Relaxed structures from a DFT study of Ir on Mg's site in MgZn3Se4 (P-43m)

They can include metastable forms and reference structures, such as a clean host or a free molecule. Learned potentials proposed many of the starting structures, and made any amorphous part.

A periodic cell (IrMg5Se24Zn18, charge +1, net moment 2 μB), relaxed in DD-RSH-CAM:
48
Lattice="-5.7376 -5.7376 5.7376 -5.7376 5.7376 5.7376 -5.7376 0 -11.4751" pbc="T T T"
Se -7.245 1.501 -7.16
Zn -8.612 -2.929 -5.768
Mg -5.787 0 -5.717
Zn -8.619 2.946 -5.696
Se -10.022 -4.443 -4.28
Se -12.912 -1.499 -4.298
Se -7.247 -1.503 -4.292
Se -10.028 1.495 -4.297
Zn -14.257 0.07 -2.952
Zn -11.494 -2.922 -2.871
Zn -2.94 -0.076 -2.945
Zn -8.621 0.002 -2.889
Zn -11.432 2.946 -2.895
Zn -5.726 2.853 -2.853
Se -7.181 -4.278 -1.452
Se -10.013 -1.501 -1.502
Se -4.327 -1.444 -1.464
Se -15.75 -1.279 -1.46
Se -7.206 1.443 -1.469
Se -12.887 1.498 -1.508
Se -10.023 4.296 -1.421
Zn -8.606 -2.879 -0.003
Mg -11.438 0.003 -0.039
Mg -5.775 -0.001 0.034
Zn -8.604 2.844 -0.004
Se -10.03 -4.279 1.448
Se -1.455 -1.268 1.448
Se -7.186 4.295 1.415
Se -7.199 -1.505 1.5
Se -12.883 -1.443 1.457
Se -10.003 1.444 1.463
Se -4.324 1.494 1.498
Zn -11.484 2.852 2.846
Zn -5.715 -2.924 2.866
Zn -14.269 -0.074 2.938
Zn -8.591 0.002 2.883
Zn -2.952 0.072 2.945
Zn -5.773 2.943 2.883
Se -7.194 -4.444 4.28
Se -9.966 -1.5 4.287
Se -4.297 -1.499 4.291
Se -7.179 1.495 4.289
Ir -5.735 -5.727 5.733
Mg -11.424 0.003 5.714
Mg -5.737 0.007 5.735
Zn -8.585 2.948 5.685
Zn -8.599 -2.927 5.76
Se -9.96 1.505 7.154

A periodic cell (IrMg5Se24Zn18, net moment 3 μB), relaxed in DD-RSH-CAM with forces of up to 0.13 eV/Å left:
48
Lattice="-5.7376 -5.7376 5.7376 -5.7376 5.7376 5.7376 -5.7376 0 -11.4751" pbc="T T T"
Se -7.201 1.469 -7.193
Zn -8.609 -2.872 -5.752
Mg -5.743 0.006 -5.733
Zn -8.612 2.878 -5.73
Se -10.027 -4.288 -4.295
Se -7.201 -1.465 -4.282
Se -10.014 1.456 -4.281
Zn -11.481 -2.873 -2.876
Zn -8.603 -0.003 -2.87
Zn -2.863 -0.007 -2.866
Zn -11.462 2.879 -2.879
Zn -5.735 2.867 -2.87
Se -7.2 -4.279 -1.47
Se -10.014 -1.466 -1.466
Se -4.286 -1.454 -1.46
Se -12.929 1.47 -1.472
Se -7.195 1.458 -1.46
Se -10.017 4.287 -1.455
Zn -8.605 -2.873 -0.004
Mg -11.473 0.003 -0.013
Mg -5.739 0.003 0.008
Zn -8.605 2.87 -0.004
Se -1.445 -1.441 1.443
Se -7.193 4.286 1.449
Se -10.009 -4.28 1.464
Se -12.925 -1.455 1.455
Se -7.197 -1.467 1.461
Se -10.014 1.458 1.453
Se -4.281 1.469 1.465
Zn -5.727 -2.873 2.869
Zn -14.346 -0.007 2.859
Zn -8.607 -0.003 2.863
Zn -2.861 0.012 2.863
Zn -11.473 2.867 2.863
Zn -5.747 2.878 2.872
Se -7.182 -4.288 4.288
Se -10.01 -1.464 4.276
Se -4.272 -1.454 4.27
Se -7.195 1.456 4.274
Ir -5.736 -5.732 5.734
Zn -8.601 -2.873 5.743
Mg -11.468 0.006 5.729
Mg -5.737 -0.003 5.735
Zn -8.597 2.878 5.723
Se -7.201 -1.456 7.2
Se -10.008 1.47 7.187
Zn -8.61 0.011 8.605
Se -10.027 -1.441 10.026

A periodic cell (IrMg5Se24Zn18, charge -1, net moment 2 μB), relaxed in DD-RSH-CAM with forces of up to 0.18 eV/Å left:
48
Lattice="-5.7376 -5.7376 5.7376 -5.7376 5.7376 5.7376 -5.7376 0 -11.4751" pbc="T T T"
Se -7.248 1.472 -7.209
Mg -5.782 -0.002 -5.785
Zn -8.67 2.927 -5.777
Zn -8.621 -2.931 -5.724
Se -7.195 -1.469 -4.286
Se -10.02 1.459 -4.293
Se -9.904 -4.325 -4.167
Zn -11.455 -2.925 -2.887
Zn -5.742 -2.875 -2.862
Zn -8.614 -0.003 -2.889
Zn -2.937 -0.043 -2.948
Zn -11.507 2.924 -2.943
Zn -14.365 -0.053 -2.831
Se -10.02 -1.454 -1.467
Se -4.292 -1.47 -1.455
Se -7.191 1.445 -1.473
Se -12.919 1.469 -1.495
Se -7.154 -4.279 -1.405
Se -10.021 4.252 -1.447
Zn -8.605 -2.853 -0.004
Mg -11.484 0.01 -0.017
Mg -5.726 0.01 0.012
Zn -8.605 2.843 -0.004
Se -10.056 -4.279 1.398
Se -12.919 -1.471 1.45
Se -1.363 -1.341 1.362
Se -7.191 4.252 1.441
Se -7.19 -1.456 1.46
Se -10.018 1.445 1.466
Se -4.291 1.47 1.488
Zn -2.847 -0.054 2.824
Zn -11.467 -2.875 2.855
Zn -5.754 -2.927 2.881
Zn -14.273 -0.044 2.942
Zn -8.596 -0.004 2.882
Zn -5.703 2.923 2.935
Se -7.305 -4.327 4.163
Se -10.015 -1.469 4.28
Se -4.277 -1.498 4.277
Se -7.19 1.458 4.287
Ir -5.734 -5.401 5.735
Zn -8.588 -2.93 5.716
Mg -5.736 -0.025 5.735
Mg -11.429 -0.002 5.78
Zn -8.538 2.929 5.768
Se -7.195 -1.496 7.192
Se -9.961 1.473 7.202
Se -10.11 -1.343 10.107

A periodic cell (IrMg5Se24Zn18, charge -2, net moment 1 μB), relaxed in DD-RSH-CAM with forces of up to 0.13 eV/Å left:
48
Lattice="-5.7376 -5.7376 5.7376 -5.7376 5.7376 5.7376 -5.7376 0 -11.4751" pbc="T T T"
Se -7.215 1.506 -7.277
Se -9.886 -1.405 -7.191
Mg -5.777 0.04 -5.822
Zn -8.661 2.946 -5.831
Zn -8.535 -2.854 -5.698
Se -9.909 -4.357 -4.342
Se -7.138 -1.409 -4.258
Se -10.024 1.49 -4.335
Zn -11.393 -2.957 -2.99
Zn -11.533 2.967 -3.005
Zn -14.296 -0.102 -2.911
Zn -3.04 -0.081 -2.912
Zn -8.627 0.039 -2.899
Zn -5.771 -2.896 -2.821
Se -10.038 -1.45 -1.514
Se -12.911 1.49 -1.536
Se -7.206 1.483 -1.477
Se -10.036 4.272 -1.488
Se -7.229 -4.27 -1.396
Se -4.354 -1.502 -1.396
Mg -11.489 0.026 -0.054
Zn -8.628 2.875 -0.006
Zn -8.589 -2.748 0.053
Mg -5.828 -0.018 0.065
Se -1.282 -1.248 1.261
Se -10.082 -4.248 1.385
Se -12.932 -1.452 1.419
Se -7.155 -1.509 1.548
Se -10.052 1.472 1.458
Se -4.345 1.478 1.491
Se -7.232 4.266 1.474
Zn -2.792 -0.026 2.732
Zn -8.588 -0.033 2.818
Zn -11.467 -2.835 2.857
Zn -14.32 -0.003 2.875
Zn -5.713 2.941 2.962
Zn -5.065 -3.639 3.717
Se -7.495 -4.264 4.089
Se -10.076 -1.391 4.304
Se -7.229 1.482 4.277
Ir -5.715 -5.224 5.461
Zn -8.668 -2.924 5.704
Mg -5.728 -0.012 5.666
Mg -11.489 0.061 5.835
Zn -8.516 2.97 5.812
Se -7.147 -1.528 7.113
Se -9.918 1.466 7.211
Se -10.084 -1.295 10.079

A periodic cell (IrMg5Se24Zn18, charge -3), relaxed in DD-RSH-CAM:
48
Lattice="-5.7376 -5.7376 5.7376 -5.7376 5.7376 5.7376 -5.7376 0 -11.4751" pbc="T T T"
Se -7.184 1.468 -7.279
Se -9.889 -1.419 -7.23
Zn -8.649 2.902 -5.866
Mg -5.762 0.021 -5.804
Zn -8.603 -2.874 -5.681
Se -10.023 -4.316 -4.346
Se -10.026 1.478 -4.332
Se -7.159 -1.416 -4.249
Zn -11.395 -2.911 -2.956
Zn -11.552 2.969 -3.013
Zn -8.63 0.049 -2.888
Zn -5.775 -2.881 -2.812
Zn -2.97 0.005 -2.847
Se -10.035 -1.405 -1.469
Se -12.924 1.507 -1.525
Se -7.206 1.491 -1.462
Se -10.027 4.272 -1.49
Se -7.253 -4.25 -1.4
Se -4.336 -1.489 -1.418
Mg -11.516 0.052 -0.032
Zn -8.62 2.904 0.009
Zn -8.606 -2.743 0.069
Mg -5.82 -0.036 0.053
Se -10.093 -4.237 1.403
Se -12.973 -1.432 1.418
Se -7.169 -1.498 1.549
Se -4.328 1.443 1.459
Se -10.053 1.486 1.462
Se -7.228 4.288 1.495
Zn -2.759 -0.049 2.702
Zn -11.498 -2.808 2.846
Zn -8.597 -0.027 2.828
Zn -14.39 0.068 2.833
Zn -5.688 2.897 2.93
Zn -5.015 -3.733 3.745
Se -7.45 -4.265 4.239
Se -10.118 -1.364 4.29
Se -7.217 1.467 4.265
Ir -5.614 -5.394 5.401
Mg -5.709 -0.033 5.649
Zn -8.682 -2.884 5.707
Mg -11.507 0.087 5.837
Zn -8.496 2.969 5.794
Se -6.989 4.49 6.953
Se -7.143 -1.506 7.117
Se -9.907 1.476 7.179
Zn -8.574 -0.103 8.568
Se -10.048 -1.386 10.018
